Computed values

Q: What does PBEsol give for Tl3BiCl6 in Fm-3m?
A: The hole mass (harmonic mean over directions) is 0.154 m_e.

Task: estimate the r²SCAN+rVV10 result for Y3Sc2N5 in R-3m.
Answer: hole mass (harmonic mean over directions) 0.373 m_e

Task: estimate the PBEsol result for GeSiO4 in Cc (under biaxial strain of -0.8% in the (001) plane) (remark: doubtful).
Answer: hole mass (harmonic mean over directions) 3.914 m_e

Q: What does r²SCAN give for GeSi3O8 in P3 (under biaxial strain of -1% in the (0001) plane)?
A: The hole mass (harmonic mean over directions) is 1.910 m_e, the energy relative to the unstrained cell is 1.016 meV/atom and the mean in-plane stress, positive in tension is -0.672 GPa.

Task: estimate the LDA+U result for Cu2ScGaO4 in P-3m1.
Answer: hole mass (harmonic mean over directions) 2.816 m_e

Q: What does optB88-vdW give for AlB3N4 in Pmm2 (at 4 GPa) (remark: doubtful)?
A: The hole mass (harmonic mean over directions) is 1.187 m_e.

Q: What does rev-vdW-DF2 give for ScGe2SbTe5 in P3m1 ((0001) in-plane biaxial strain of +1%, no out-of-plane cell relaxation)?
A: The hole mass (harmonic mean over directions) is 0.151 m_e, the energy relative to the unstrained cell is 1.710 meV/atom and the mean in-plane stress, positive in tension is 0.975 GPa.

Task: estimate the PBEsol result for yttrium orthoscandate in P3m1.
Answer: hole mass (harmonic mean over directions) 0.878 m_e

Task: estimate the PBE result for KLiTa2O6 in R3m.
Answer: hole mass (harmonic mean over directions) 1.627 m_e

Task: estimate the r²SCAN result for Y3In2Al2GaN8 in Cm.
Answer: hole mass (harmonic mean over directions) 1.393 m_e

Task: estimate the r²SCAN result for Y2GeSiO7 in Cm (remark: doubtful).
Answer: hole mass (harmonic mean over directions) 3.040 m_e

Task: estimate the LDA result for cadmium metastannate in C2/m (remark: doubtful).
Answer: hole mass (harmonic mean over directions) 1.521 m_e

Q: What does r²SCAN give for BT2 in C2 (under biaxial strain of -2.4% in the (100) plane)?
A: The hole mass (harmonic mean over directions) is 2.335 m_e.

Q: What does PBEsol give for strontium aluminum niobate in P4/mmm (remark: doubtful)?
A: The hole mass (harmonic mean over directions) is 1.351 m_e.

Task: estimate the r²SCAN result for YScGa2N4 in Cm (in the YScAl2N4 lattice).
Answer: hole mass (harmonic mean over directions) 0.646 m_e

Q: What does GFN1-xTB (tight binding) give for a free-standing 2D crystal of Mo2SSe3 (under an in-plane biaxial strain of -1.5%) (remark: doubtful)?
A: The hole mass (harmonic mean over directions) is 1.108 m_e.

Q: What does PBE give for GeSi2N4 in Pm ((001) in-plane biaxial strain of +3%, no out-of-plane cell relaxation)?
A: The hole mass (harmonic mean over directions) is 1.171 m_e and the mean in-plane stress, positive in tension is 13.53 GPa.

Q: What does WC give for ZnPtF6 in R-3 (+1% uniaxial strain along [11-20], other dimensions held) (remark: doubtful)?
A: The hole mass (harmonic mean over directions) is 3.256 m_e.

Q: What does optB88-vdW give for In2GaAlS5O in Cm (uniaxial strain ∥ [010]: -3.6%, transverse dimensions constant) (remark: doubtful)?
A: The hole mass (harmonic mean over directions) is 0.621 m_e.

Q: What does GFN1-xTB (tight binding) give for GeSi2 in Cm (-0.75% uniaxial strain along [001])?
A: The hole mass (harmonic mean over directions) is 0.274 m_e, the energy relative to the unstrained cell is 0.372 meV/atom and the uniaxial stress, positive in tension is -0.684 GPa.

Q: What does RPBE give for t-zirconium(IV) oxide (under biaxial strain of -4.5% in the (100) plane) (remark: doubtful)?
A: The hole mass (harmonic mean over directions) is 1.306 m_e.

Q: What does PBEsol give for Ga2AsCl in Pmn21 (+2% biaxial strain in the (001) plane, other dimensions held)?
A: The hole mass (harmonic mean over directions) is 0.422 m_e, the energy relative to the unstrained cell is 3.195 meV/atom and the mean in-plane stress, positive in tension is 1.144 GPa.

Q: What does r²SCAN give for cubic silver tantalate ((001) in-plane biaxial strain of -3%, no out-of-plane cell relaxation) (remark: doubtful)?
A: The hole mass (harmonic mean over directions) is 0.899 m_e.

Q: What does PBE give for RbO in Immm?
A: The hole mass (harmonic mean over directions) is 3.010 m_e.